Simulation summary

tetragonal YNbAsO (P4/nmm), Y_{Nb}^×, calculated in a cell of 32 atoms by DFT (r2SCAN) -> DOS near EF (about ±0.4 eV) 0.397 states/eV per atom
tetragonal Ta-Ti-Rh compound TaTi9Rh6 (P4/mmm), middle dopant pair by DFT (r2SCAN) -> DOS near EF (about ±0.4 eV) 0.831 states/eV per atom, pair binding energy (negative = bound) 0.043 eV
NiRh2O4 (I41/amd) by DFT-PBEsol -> DOS near EF (about ±0.4 eV) 0.605 states/eV per atom, spin polarization around the Fermi energy -65.19 %, max. atomic spin moment ms 1.267 Bohr magnetons
Hf2V3Rh (R-3m) by DFT (r2SCAN) -> DOS near EF (about ±0.4 eV) 0.788 states/eV per atom
La2BiO2 (I4/mmm), H substituting for O, 1 in 10 by DFT-PBEsol -> DOS near EF (about ±0.4 eV) 0.180 states/eV per atom
SrCuNiP2 (I-4m2), Zn substituting for Ni, 1 in 5 by hybrid DFT (HSE06) -> DOS near EF (about ±0.4 eV) 0.181 states/eV per atom
orthorhombic Sc-Zr-Cu compound ScZrCu10 (Pmmm) by AM05 -> DOS near EF (about ±0.4 eV) 0.655 states/eV per atom
trigonal barium lanthanum selenide (BaLa2Se3) (P-3m1) by r2SCAN+D4 -> DOS near EF (about ±0.4 eV) 0.452 states/eV per atom